Compound & Symmetry & Case & Functional & Theoretical energy band gap [eV] \\
\hline
CuNiIn3 & P3m1 & on the lattice of PdNiIn3 & HSE & 0.00 \\